SbP5 in Cm (-1.5% biaxial strain in the (001) plane) was studied in DFT (LDA), where its electronic density of states near the Fermi level (within about 0.2 eV) equals 0.130 states/eV per atom. AgCu2RhMg4 in R-3m was studied in optB88-vdW, where its electronic density of states near the Fermi level (within about 0.2 eV) equals 0.357 states/eV per atom. Zn4Au5Hf in P4/mmm was studied in DFT-r2SCAN, where its electronic density of states near the Fermi level (within about 0.2 eV) equals 0.365 states/eV per atom. AgNiZrSi2 in I-4m2 was studied in DFT-HSE06, where its electronic density of states near the Fermi level (within about 0.2 eV) equals 0.236 states/eV per atom, its shear modulus (VRH average) equals 72.67 GPa, its polycrystalline Young's modulus (Hill) equals 188.8 GPa, its elastic constant C11 equals 220.8 GPa, its elastic constant C12 equals 119.2 GPa and its elastic constant C13 equals 118.3 GPa.